Simulation summary

sodium tetrathiosilicate (Na$_{4}$SiS$_{4}$) (P$\bar{4}$2$_{1}$c, no. 114) by r2SCANh -> volume 22.0 Å³ per atom
B$_{2}$Ce$_{2}$Ir$_{5}$ (R$\bar{3}$m, no. 166) by DFT-PBE -> magnetic moment 0.00 μB per atom
C$_{2}$KLaO$_{6}$ (Pmc2$_{1}$, no. 26) by DFT-PBE -> volume 14.8 Å³ per atom
CrB-type PdZr, (111) surface by DFT-r2SCAN -> work function 3.92 eV
potassium yttrium double sulfate (KY(SO$_{4}$)$_{2}$) (C2, no. 5) by DFT-r2SCAN -> formation energy -2.26 eV per atom
NiCoMn2O6 (R3), start: r²SCAN by spin-polarised G₀W₀@r2SCAN -> margin from the conduction edge up to the lowest empty d level by G0W0 from r2SCAN 0.00 eV
CaPt3As2 (Imma) by DFT-r2SCAN -> density 11.54 g/cm³, cohesive energy 4.68 eV/atom, states at Fermi level 0.41 per eV per atom
CoGaMgNi (P4/nmm, no. 129) by DFT-r2SCAN -> magnetic moment 0.00 μB per atom
EuLiSb (P$\bar{6}$m2, no. 187) by r2SCAN+rVV10 -> volume 26.6 Å³ per atom
Br$_{2}$Co$_{2}$O (I$\bar{4}$m2, no. 119) by DFT-r2SCAN -> formation energy -0.77 eV per atom
BiPd (I4$_{1}$/a, no. 88) by DFT-r2SCAN -> density 12.19 g/cm³, cohesive energy 3.38 eV/atom, states at Fermi level 0.429 per eV per atom; vs expt.: BiPd (sobolevskite, P63/mmc): density 11.88 g/cm³ (X-ray density)
Fe$_{2}$Mn$_{2}$O$_{9}$Sr$_{4}$ (I4mm, no. 107) by DFT-r2SCAN -> volume 13.2 Å³ per atom
HfO$_{12}$Ru$_{3}$Sr$_{4}$ (P2$_{1}$/c, no. 14) by DFT-r2SCAN -> magnetic moment 0.30 μB per atom
Eu4NiPt3 (Pmm2) by DFT-r2SCAN -> magnetic moment 3.44 μB per atom
IOSbY (R3m, no. 160) by DFT-r2SCAN -> formation energy -2.17 eV per atom
H2·H2O (P41212) by G₀W₀@r2SCAN -> calculated excess of the least direct gap over the band gap by G0W0, before the exciton 0.20 eV